Computed values

rMS-RPBEl gives the neutral titanium vacancy in tetragonal Zr₂TiSn (space group P4/mmm) (supercell of 32 atoms) a density of electronic states g(E) within roughly 0.4 eV on either side of the Fermi level of 1.228 states/eV per atom.
r2SCAN meta-GGA predicts that barium substituting for lanthanum in tetragonal LaRuPdSi₂ (space group I4̄m2) (1 out of 9) has a lattice constant a of 4.148 angstrom, a cell length c of 10.51 angstrom, an average distance from the dopant site to its 16 nearest neighbors of 3.334 angstrom and a relative variation of the volume per atom of 1.300 %.
HSE06 hybrid DFT gives the tetragonal Cu₄Al(101) surface (space group I4/m) (9.2 Å slab) a work function Φ of 4.30 eV.
r2SCAN meta-GGA predicts that NaCl-type ruthenium monohydride has a formation energy per atom of 0.15 eV/atom.